DFT results

[r2SCAN+rVV10] Cs4Ag2SbP in Amm2: computed min. direct gap = 1.33 eV, computed band gap including spin-orbit coupling = 1.25 eV
[r2SCAN+U] V(PO4)(OH) in C2/c: computed min. direct gap = 1.24 eV
[hybrid DFT (HSE06)] lithium zirconium fluoride Li4ZrF8 in Pnma: computed min. direct gap = 8.52 eV, computed band gap including spin-orbit coupling = 8.51 eV
[hybrid DFT (HSE06)] Ba3InSe4Br in I4/mcm: computed min. direct gap = 3.29 eV, computed band gap including spin-orbit coupling = 3.06 eV
[hybrid DFT (HSE06)] K2FeP2S6 in P21/c: computed min. direct gap = 3.45 eV
[hybrid DFT (HSE06)] ordered FeTe0.5Se0.5 in P4mm: computed min. direct gap = 1.05 eV
[hybrid DFT (HSE06)] monoclinic lithium hexafluorotitanate(III): computed min. direct gap = 3.45 eV
[hybrid DFT (HSE06)] scheelite-type silver metaperiodate: computed min. direct gap = 1.96 eV, computed band gap including spin-orbit coupling = 1.62 eV, computed spin-orbit-corrected direct band-gap energy = 1.81 eV; vs experiment: band gap 1.69 eV (direct)
[hybrid DFT (HSE06)] zinc manganese sulfide Zn4MnS5 in P3m1: computed min. direct gap = 3.08 eV
[r2SCAN+rVV10] cesium cadmium bismuth hydride Cs2CdBiH in P2_1/m: computed min. direct gap = 1.37 eV, computed band gap including spin-orbit coupling = 1.12 eV
[hybrid DFT (HSE06)] Tl2HfI4Br2 in C2/m: computed min. direct gap = 2.95 eV, computed band gap including spin-orbit coupling = 2.81 eV, computed spin-orbit-corrected direct band-gap energy = 2.84 eV
[hybrid DFT (HSE06)] C12H16FeN6O2S2 in P-1: computed min. direct gap = 2.47 eV, computed band gap including spin-orbit coupling = 2.44 eV
[hybrid DFT (HSE06)] Ce2(CN2)N2 in P-3m1: computed min. direct gap = 2.24 eV, computed band gap including spin-orbit coupling = 2.13 eV
[hybrid DFT (HSE06)] Np2N2Se in P-3m1: computed min. direct gap = 1.72 eV
[hybrid DFT (HSE06)] C6H8N2O4S in P21/m: computed min. direct gap = 4.66 eV, computed band gap including spin-orbit coupling = 4.61 eV
[hybrid DFT (HSE06)] SrGe2O3S2 in P2_1/c: computed min. direct gap = 3.87 eV, computed band gap including spin-orbit coupling = 3.84 eV; vs experiment: SrGe2O3S2 (monoclinic): band gap 3.73 eV
[hybrid DFT (HSE06)] cesium cadmium bromide Cs3CdBr5 in I4/mcm: computed min. direct gap = 4.36 eV, computed band gap including spin-orbit coupling = 4.21 eV, computed spin-orbit-corrected direct band-gap energy = 4.21 eV
[hybrid DFT (HSE06)] La3MnGa5O14 in P321: computed min. direct gap = 4.23 eV
[hybrid DFT (HSE06)] Cd2Fe(PO4)2 in P-1: computed min. direct gap = 3.24 eV
[DFT (r2SCAN)] GdYCu2O2Se2 in P4mm: computed min. direct gap = 1.77 eV
[GW (G0W0 from r2SCAN)] beta-pearl ash: computed min. direct gap = 7.46 eV, Z_VBM = 0.80, quasiparticle weight at the conduction band minimum = 0.88
[DFT (r2SCAN)] lithium niobium oxide Li11Nb12O36 in P1: computed min. direct gap = 1.15 eV
[GW (G0W0 from r2SCAN)] yttrium silver gold sulfide Y2AgAuS4 in P-6m2: computed min. direct gap = 3.59 eV, Z_VBM = 0.77, quasiparticle weight at the conduction band minimum = 0.80, computed band gap including spin-orbit coupling = 3.20 eV, computed spin-orbit-corrected direct band-gap energy = 3.47 eV
[r2SCAN+rVV10] C6H5F in P4_32_12: computed min. direct gap = 4.57 eV